First-principles data

We ran DD-r2SCAN on P on Si's site next to interstitial C in 4H-SiC (space group P63mc) (in its lowest form at each charge) (remark: not checked against measurements) and found that its P_min (q = 0), lowest principal value of the elastic dipole tensor Pij (P > 0 for expansion) is 1.8 eV, its middle principal value of the elastic dipole tensor Pij at q = 0 (positive = expands the crystal) is 4.9 eV and its maximum eigenvalue of the elastic dipole tensor Pij for q = 0 (positive = expansive) is 36.2 eV. We ran HSE06 on Mo on In's site next to interstitial F in bixbyite In2O3 (space group Ia-3) (in its lowest form at each charge) (remark: the supercell may bias an open shell's anisotropy; not checked against measurements) and found that its P_min (q = 0), lowest principal value of the elastic dipole tensor Pij (P > 0 for expansion) is -1.1 eV, its middle principal value of the elastic dipole tensor Pij at q = 0 (positive = expands the crystal) is 2.6 eV and its maximum eigenvalue of the elastic dipole tensor Pij for q = 0 (positive = expansive) is 3.0 eV. When a complex of a substitutional zinc atom and an interstitial iron atom in diamond cubic silicon (ground-state configuration in each charge state) is calculated with r²SCAN, the lowest eigenvalue of the elastic dipole tensor in charge state -1, with the Fermi level at the VBM (positive for lattice expansion) is 1.3 eV, the second-largest principal value of the elastic dipole tensor Pij at q = -1 with the Fermi level at the valence band edge (positive sign for expansion) is 1.3 eV and the elastic dipole tensor, max. principal value (q = -1, EF at VBM, > 0 for expansion) is 3.1 eV. We ran r²SCAN on C on O's site next to Y on Hf's site in monoclinic HfO2 (space group P21/c) (in its lowest form at each charge) (remark: the supercell may bias an open shell's anisotropy; not checked against measurements) and found that its P_min (q = 0), lowest principal value of the elastic dipole tensor Pij (P > 0 for expansion) is 6.4 eV, its middle principal value of the elastic dipole tensor Pij at q = 0 (positive = expands the crystal) is 13.5 eV and its maximum eigenvalue of the elastic dipole tensor Pij for q = 0 (positive = expansive) is 20.9 eV. We ran HSE06 on a complex of a hafnium atom occupying an yttrium lattice site and a nitrogen atom occupying an oxygen lattice site in C-type yttrium oxide (ground-state configuration in each charge state) (remark: the supercell may bias an open shell's anisotropy; not checked against measurements) and found that its lowest eigenvalue of the elastic dipole tensor in charge state +1, with the Fermi level at the VBM (positive for lattice expansion) is -7.1 eV, its second-largest principal value of the elastic dipole tensor Pij at q = +1 with the Fermi level at the valence band edge (positive sign for expansion) is -3.8 eV and its elastic dipole tensor, max. principal value (q = +1, EF at VBM, > 0 for expansion) is -2.9 eV. When a complex of a scandium atom occupying a gallium lattice site and an interstitial hydrogen atom in wurtzite gallium nitride (ground-state configuration in each charge state) is calculated with HSE06 (remark: not checked against measurements), the lowest eigenvalue of the elastic dipole tensor in charge state +1, with the Fermi level at the VBM (positive for lattice expansion) is 7.7 eV, the second-largest principal value of the elastic dipole tensor Pij at q = +1 with the Fermi level at the valence band edge (positive sign for expansion) is 10.9 eV and the elastic dipole tensor, max. principal value (q = +1, EF at VBM, > 0 for expansion) is 13.4 eV. We ran HSEsol on Mg on Al's site next to Mg on Al's site in alpha-Al2O3 (space group R-3c) (in its lowest form at each charge) (remark: the supercell may bias an open shell's anisotropy; not checked against measurements) and found that its P_min (q = 0), lowest principal value of the elastic dipole tensor Pij (P > 0 for expansion) is 9.9 eV, its middle principal value of the elastic dipole tensor Pij at q = 0 (positive = expands the crystal) is 18.2 eV and its maximum eigenvalue of the elastic dipole tensor Pij for q = 0 (positive = expansive) is 20.8 eV. We ran HSE06 on a complex of an aluminum atom occupying a magnesium lattice site and a nitrogen atom occupying an oxygen lattice site in rock-salt magnesium oxide (ground-state configuration in each charge state) (remark: the supercell may bias an open shell's anisotropy; not checked against measurements) and found that its lowest eigenvalue of the elastic dipole tensor in charge state +1, with the Fermi level at the VBM (positive for lattice expansion) is -3.5 eV, its second-largest principal value of the elastic dipole tensor Pij at q = +1 with the Fermi level at the valence band edge (positive sign for expansion) is -1.1 eV and its elastic dipole tensor, max. principal value (q = +1, EF at VBM, > 0 for expansion) is 2.5 eV. We ran DD-r2SCAN on a complex of a titanium atom occupying a zirconium lattice site and an interstitial fluorine atom in baddeleyite (zirconia) (ground-state configuration in each charge state) (remark: the supercell may bias an open shell's anisotropy; not checked against measurements) and found that its lowest eigenvalue of the elastic dipole tensor in charge state -2, with the Fermi level at the VBM (positive for lattice expansion) is -2.7 eV, its second-largest principal value of the elastic dipole tensor Pij at q = -2 with the Fermi level at the valence band edge (positive sign for expansion) is 0.5 eV and its elastic dipole tensor, max. principal value (q = -2, EF at VBM, > 0 for expansion) is 4.5 eV. When a complex of a carbon atom occupying a nitrogen lattice site and a zinc atom occupying an aluminum lattice site in wurtzite aluminum nitride (ground-state configuration in each charge state) is calculated with r²SCAN (remark: the pair may not be bound; not checked against measurements), the lowest eigenvalue of the elastic dipole tensor in charge state -2, with the Fermi level at the VBM (positive for lattice expansion) is -3.0 eV, the second-largest principal value of the elastic dipole tensor Pij at q = -2 with the Fermi level at the valence band edge (positive sign for expansion) is 19.6 eV and the elastic dipole tensor, max. principal value (q = -2, EF at VBM, > 0 for expansion) is 19.6 eV. We ran HSE06 on a complex of a boron atom occupying a silicon lattice site and a magnesium atom occupying a silicon lattice site in beta-silicon nitride (ground-state configuration in each charge state) (remark: the pair may not be bound; not checked against measurements) and found that its lowest eigenvalue of the elastic dipole tensor in charge state -3, with the Fermi level at the VBM (positive for lattice expansion) is 1.3 eV, its second-largest principal value of the elastic dipole tensor Pij at q = -3 with the Fermi level at the valence band edge (positive sign for expansion) is 8.5 eV and its elastic dipole tensor, max. principal value (q = -3, EF at VBM, > 0 for expansion) is 9.5 eV. We ran DD-r2SCAN on a complex of a sulfur atom occupying an oxygen lattice site and an interstitial copper atom in α-quartz silica (ground-state configuration in each charge state) (remark: not checked against measurements) and found that its lowest eigenvalue of the elastic dipole tensor in charge state +1, with the Fermi level at the VBM (positive for lattice expansion) is 2.1 eV, its second-largest principal value of the elastic dipole tensor Pij at q = +1 with the Fermi level at the valence band edge (positive sign for expansion) is 6.4 eV and its elastic dipole tensor, max. principal value (q = +1, EF at VBM, > 0 for expansion) is 11.1 eV. We ran HSE06 on a gallium atom occupying a phosphorus lattice site in zinc-blende indium phosphide (space group F-43m, cubic) (ground-state configuration in each charge state) (remark: the spin is unsure) and found that its P_min (q = 0), lowest principal value of the elastic dipole tensor Pij (P > 0 for expansion) is 2.5 eV, its middle principal value of the elastic dipole tensor Pij at q = 0 (positive = expands the crystal) is 3.4 eV and its maximum eigenvalue of the elastic dipole tensor Pij for q = 0 (positive = expansive) is 7.9 eV. When a complex of a hafnium atom occupying a lanthanum lattice site and a nitrogen atom occupying an oxygen lattice site in A-lanthanum oxide (ground-state configuration in each charge state) is calculated with DD-r2SCAN (remark: not checked against measurements), the P_min (q = 0), lowest principal value of the elastic dipole tensor Pij (P > 0 for expansion) is -5.1 eV, the middle principal value of the elastic dipole tensor Pij at q = 0 (positive = expands the crystal) is -5.1 eV and the maximum eigenvalue of the elastic dipole tensor Pij for q = 0 (positive = expansive) is -0.6 eV. We ran HSE06 on a complex of a substitutional bismuth atom and an interstitial hydrogen atom in diamond-cubic germanium (space group Fd-3m, cubic) (ground-state configuration in each charge state) and found that its P_min (q = 0), lowest principal value of the elastic dipole tensor Pij (P > 0 for expansion) is 7.5 eV, its middle principal value of the elastic dipole tensor Pij at q = 0 (positive = expands the crystal) is 7.5 eV and its maximum eigenvalue of the elastic dipole tensor Pij for q = 0 (positive = expansive) is 10.2 eV. We ran HSE06 on Ti on Ga's site next to a vacancy of Ga in beta-Ga2O3 (space group C2/m) (in its lowest form at each charge) (remark: the spin is unsure; the supercell may bias an open shell's anisotropy; not checked against measurements) and found that its lowest eigenvalue of the elastic dipole tensor in charge state +1, with the Fermi level at the VBM (positive for lattice expansion) is -6.0 eV, its second-largest principal value of the elastic dipole tensor Pij at q = +1 with the Fermi level at the valence band edge (positive sign for expansion) is 2.0 eV and its elastic dipole tensor, max. principal value (q = +1, EF at VBM, > 0 for expansion) is 4.7 eV. When a complex of a silicon antisite on the hafnium site and a titanium atom occupying a hafnium lattice site in hafnium silicate (space group I4_1/amd, tetragonal) (ground-state configuration in each charge state) is calculated with HSE06 (remark: the supercell may bias an open shell's anisotropy; not checked against measurements), the lowest eigenvalue of the elastic dipole tensor in charge state +1, with the Fermi level at the VBM (positive for lattice expansion) is -29.0 eV, the second-largest principal value of the elastic dipole tensor Pij at q = +1 with the Fermi level at the valence band edge (positive sign for expansion) is -25.5 eV and the elastic dipole tensor, max. principal value (q = +1, EF at VBM, > 0 for expansion) is -9.9 eV.